Compound & System & Theory & Remark & Result \\
\hline
formation of BF$_3$ and Si(OH)$_4$ from HF and Si(OH)$_3$(OBF$_2$) in aqueous solution & in pure water, 1 M undissociated molecules, continuum solvation only & ωB97M-V/SMD//B3LYP-D4 & ωB97M-V favors borates' fluorination far too much, to judge by measurements; the continuum hydrates HF too weakly & change in Gibbs energy on reaction at 25 °C -12.2 kJ mol⁻¹; Δ$_r$E (electronic) -4.2 kJ mol⁻¹ \\
formation of H$_2$SO$_4$ and Si(OH)$_2$(SiH$_3$)(OSiH$_3$) from S(O)$_2$(OH)(OOH) and Si(OH)$_2$(SiH$_3$)$_2$ in aqueous solution & in pure water, 1 M undissociated molecules, continuum solvation only & PBE0-D3(BJ)/SMD//B3LYP-D4 & checked against only a few measurements & change in Gibbs energy on reaction at 25 °C -541.2 kJ mol⁻¹ \\
formation of SiHF(OH)(GeH$_3$) and GeH$_4$ from HF and SiH(OH)(GeH$_3$)$_2$ in aqueous solution & in pure water, 1 M undissociated molecules, continuum solvation only & PBE0-D3(BJ)/SMD//B3LYP-D4 & checked against only a few measurements; the continuum hydrates HF too weakly & change in Gibbs energy on reaction at 25 °C -110.2 kJ mol⁻¹ \\
the aqueous reaction H2O2 + GeH(OH)(SiH3)2 → H2O + GeH(OH)(SiH3)(OSiH3) & undissociated molecules at 1 mol/L in pure water, no explicit solvent & ωB97M-V/SMD//B3LYP-D4 & checked against only a few measurements & change in Gibbs energy on reaction at 25 °C -447.1 kJ mol⁻¹; Δ$_r$E (electronic) -462.8 kJ mol⁻¹ \\
the aqueous reaction HOOCCOOH + In(OH)2(OGa(OH)2(H2O))(H2O) → In(OH)2(OC(O)(C(O)(OH)))(H2O) + Ga(OH)3(H2O) & undissociated molecules at 1 mol/L in pure water, no explicit solvent & DLPNO-CCSD(T)/CBS//B3LYP-D4 plus ωB97M-V/SMD solvation & checked against only a few measurements & change in Gibbs energy on reaction at 25 °C -9.5 kJ mol⁻¹ \\
reaction Si(NH$_2$)(NHSiH$_3$)$_3$ + H$_3$PO$_4$ → NH$_3$ + Si(NHSiH$_3$)$_3$(OP(O)(OH)$_2$) in water & in pure water, 1 M undissociated molecules, continuum solvation only & ωB97M-V/SMD//B3LYP-D4 & checked against only a few measurements & change in Gibbs energy on reaction at 25 °C -36.8 kJ mol⁻¹; Δ$_r$E (electronic) -54.8 kJ mol⁻¹ \\
formation of Si(OH)(OCH$_3$)(OSiH$_3$)$_2$ and SiH$_3$(OH) from Si(OCH$_3$)(OSiH$_3$)$_3$ and H$_2$O in aqueous solution & in pure water, 1 M undissociated molecules, continuum solvation only & r2SCAN-D4/SMD//B3LYP-D4 & checked against only a few measurements & change in Gibbs energy on reaction at 25 °C 4.6 kJ mol⁻¹ \\
formation of H$_2$O and Ge(OH)$_3$(SiH$_3$) from H$_2$O$_2$ and GeH(OH)$_2$(SiH$_3$) in aqueous solution & in pure water, 1 M undissociated molecules, continuum solvation only & LC-ωPBE-D3(BJ)/SMD//B3LYP-D4 & checked against only a few measurements & change in Gibbs energy on reaction at 25 °C -382.1 kJ mol⁻¹ \\
formation of P(O)(OH)$_2$(OGeH$_2$GeH$_3$) and GeH$_4$ from H$_3$PO$_4$ and GeH$_2$(GeH$_3$)$_2$ in aqueous solution & in pure water, 1 M undissociated molecules, continuum solvation only & PBE0-D3(BJ)/SMD//B3LYP-D4 & checked against only a few measurements & change in Gibbs energy on reaction at 25 °C 5.5 kJ mol⁻¹ \\
conversion of H$_3$PO$_4$ and Si(OH)$_2$(CH$_2$Cl)(OSiH$_3$) to Si(OH)$_2$(CH$_2$Cl)(OP(O)(OH)$_2$) and SiH$_3$(OH) in aqueous medium & in pure water, 1 M undissociated molecules, continuum solvation only & r2SCAN-D4/SMD//B3LYP-D4 & checked against only a few measurements & change in Gibbs energy on reaction at 25 °C 12.4 kJ mol⁻¹ \\
the aqueous reaction H2O2 + Si(OH)2(GeH3)2 → Si(OH)2(OOH)(GeH3) + GeH4 & undissociated molecules at 1 mol/L in pure water, no explicit solvent & ωB97M-V/SMD//B3LYP-D4 & checked against only a few measurements & change in Gibbs energy on reaction at 25 °C -86.6 kJ mol⁻¹; Δ$_r$E (electronic) -83.5 kJ mol⁻¹ \\
formation of SiCl(OH)$_3$ and SiH$_4$ from HCl and Si(OH)$_3$(SiH$_3$) in aqueous solution & in pure water, 1 M undissociated molecules, continuum solvation only & LC-ωPBE-D3(BJ)/SMD//B3LYP-D4 & checked against only a few measurements & change in Gibbs energy on reaction at 25 °C -107.9 kJ mol⁻¹ \\
aq. reaction forming Si(OH)$_4$ plus GaF(OH)$_2$(H$_2$O) from HF plus Si(OH)$_3$(OGa(OH)$_2$(H$_2$O)) & in pure water, 1 M undissociated molecules, continuum solvation only & PBE0-D3(BJ)/SMD//B3LYP-D4 & checked against only a few measurements; the continuum hydrates HF too weakly & change in Gibbs energy on reaction at 25 °C -27.7 kJ mol⁻¹ \\
the aqueous reaction CH3C(O)OOH + SiH(GeH3)(SiH3)2 → CH3COOH + SiH(GeH3)(SiH3)(OSiH3) & undissociated molecules at 1 mol/L in pure water, no explicit solvent & LC-ωPBE-D3(BJ)/SMD//B3LYP-D4 & checked against only a few measurements & change in Gibbs energy on reaction at 25 °C -473.2 kJ mol⁻¹ \\
the aqueous reaction H2O2 + SiH(GeH3)2(SiH3) → H2O + Si(OH)(GeH3)2(SiH3) & undissociated molecules at 1 mol/L in pure water, no explicit solvent & PBE0-D3(BJ)/SMD//B3LYP-D4 & checked against only a few measurements & change in Gibbs energy on reaction at 25 °C -388.6 kJ mol⁻¹ \\
aqueous reaction NH3 + Al(OH)2(NHAl(OH)2(H2O))(H2O) → Al(OH)2(NH2)(H2O) + Al(OH)2(NH2)(H2O) & in pure water, 1 M undissociated molecules, continuum solvation only & DLPNO-CCSD(T)/CBS//B3LYP-D4 plus ωB97M-V/SMD solvation & checked against only a few measurements & change in Gibbs energy on reaction at 25 °C -63.9 kJ mol⁻¹ \\
conversion of H$_3$PO$_4$ and Ge(OH)$_3$(OGeH$_3$) to P(O)(OH)$_2$(OGe(OH)$_3$) and GeH$_3$(OH) in aqueous medium & in pure water, 1 M undissociated molecules, continuum solvation only & ωB97M-V/SMD//B3LYP-D4 & checked against only a few measurements & change in Gibbs energy on reaction at 25 °C 4.8 kJ mol⁻¹; Δ$_r$E (electronic) -1.9 kJ mol⁻¹ \\
formation of CH$_3$COOH and Ge(OH)$_3$(OGeH$_3$) from CH$_3$C(O)OOH and Ge(OH)$_3$(GeH$_3$) in aqueous solution & in pure water, 1 M undissociated molecules, continuum solvation only & PBE0-D3(BJ)/SMD//B3LYP-D4 & checked against only a few measurements & change in Gibbs energy on reaction at 25 °C -349.6 kJ mol⁻¹ \\
[SiH$_2$(OH)(BH$_3$)]⁻ + H$_2$O$_2$ → [SiH$_2$(OH)(OBH$_3$)]⁻ + H$_2$O (in water) & in pure water, 1 M undissociated molecules, continuum solvation only & DLPNO-CCSD(T)/CBS//B3LYP-D4 plus ωB97M-V/SMD solvation & checked against only a few measurements & change in Gibbs energy on reaction at 25 °C -489.1 kJ mol⁻¹ \\
aq. reaction forming GeF$_2$(OH)$_2$ plus Ge(OH)$_4$ from H$_2$O plus Ge(OH)$_3$(OGeF$_2$(OH)) & in pure water, 1 M undissociated molecules, continuum solvation only & ωB97M-V/C-PCM//B3LYP-D4 & checked against only a few measurements & change in Gibbs energy on reaction at 25 °C -3.8 kJ mol⁻¹ \\
the aqueous reaction Br2 + S(GeH3)(GeH2OH) → SBr(GeH3) + GeH2Br(OH) & undissociated molecules at 1 mol/L in pure water, no explicit solvent & ωB97M-V/C-PCM//B3LYP-D4 & checked against only a few measurements & change in Gibbs energy on reaction at 25 °C -68.7 kJ mol⁻¹ \\
aqueous reaction H3PO4 + Sn(OH)2(CH3)(OSn(OH)2(CH3)) → Sn(OH)3(CH3) + Sn(OH)2(CH3)(OP(O)(OH)2) & in pure water, 1 M undissociated molecules, continuum solvation only & PBE0-D3(BJ)/SMD//B3LYP-D4 & checked against only a few measurements & change in Gibbs energy on reaction at 25 °C -31.0 kJ mol⁻¹ \\
the aqueous reaction H2O2 + H16Si10 (SMILES [SiH2]1[SiH]2[SiH2][SiH]3[SiH2][SiH]1[SiH2][SiH]([SiH2]2)[SiH2]3) → H2O + H16OSi10 (SMILES O1[SiH2][SiH]2[SiH2][SiH]3[SiH2][SiH]1[SiH2][SiH]([SiH2]2)[SiH2]3) & undissociated molecules at 1 mol/L in pure water, no explicit solvent & PBE0-D3(BJ)/SMD//B3LYP-D4 & checked against only a few measurements & change in Gibbs energy on reaction at 25 °C -438.4 kJ mol⁻¹ \\
aqueous reaction H2O2 + [Si(OH)3(OIn(OH)3)]⁻ → [In(OH)3(OOH)]⁻ + Si(OH)4 & in pure water, 1 M undissociated molecules, continuum solvation only & ωB97M-V/SMD//B3LYP-D4 & checked against only a few measurements & change in Gibbs energy on reaction at 25 °C 23.0 kJ mol⁻¹; Δ$_r$E (electronic) 39.8 kJ mol⁻¹ \\